DFT results

| compound | symmetry | theory | remark | ΔHf [eV atom⁻¹] |
|---|---|---|---|---|
| XeBr2 | I4/mmm, no. 139 | r2SCAN+D3(BJ) | - | -0.11 |
| TiV2MoS6 | R3 | PBEsol | - | -1.05 |
| Ba3OS2 | P-3m1, no. 164 | LAK | - | -2.50 |
| Ba2Au2SnAs | P-6m2 | TPSS | doubtful: it includes the strain energy of another functional's geometry | -0.80 |
| Ba2N2Te | C2/m, no. 12 | WC | - | -1.22 |
| Zn5S2Te3 | Imm2 | PBEsol+D3(BJ) | doubtful: it includes the strain energy of another functional's geometry | -0.49 |
| Zn4Cd2MgO7 | R3m, no. 160 | PBEsol | - | -1.47 |
| MnCo5P | P4/mmm | LDA | doubtful: it includes the strain energy of another functional's geometry | -0.25 |
| Ca2CuNiIn4 | Amm2 | PBEsol | - | -0.38 |
| ZrTi4 | I4/m, no. 87 | rev-vdW-DF2 | - | 0.07 |
| V5Mg | Cmmm | HSE06 | - | 0.18 |
| AlGaInBAs2N2 | P1, no. 1 | PET-MAD-S 1.6 (machine-learned potential) | - | -0.31 |
| ZnAg2SiSe4 | Pc, no. 7 | PBEsol | - | -0.35 |
| Ga3CuIn2O6 | C2/m, no. 12 | PBEsol | - | -1.39 |
| ZrRuFeGe | F-43m | PBEsol | - | -0.48 |
| Rb2TeO2F4 | I4/m, no. 87 | r2SCAN+D3(BJ) | - | -2.26 |
| PbNi2Sn2O7 | I4/mmm | HSE06 | not the ground state | -1.41 |
| AlPtF6 | C2/m, no. 12 | vdW-DF3-opt2 | - | -2.26 |
| AuGeAs2 | C2/m | MACE-MPA-0 (machine-learned potential) | - | 0.03 |
| ScCu2Au2Sn | Imm2 | PBEsol | - | -0.31 |
| BiSr2Cl2 | I4/mmm, no. 139 | PBEsol | - | -1.72 |
| In2Sb2SeSTe4 | Cm, no. 8 | rVV10 | - | -0.27 |
| Ta2RuN | P-6m2 | LDA | - | -0.65 |
| AgPtW | P4/nmm, no. 129 | RPA@r2SCAN | doubtful: it includes the strain energy of another functional's geometry | -0.11 |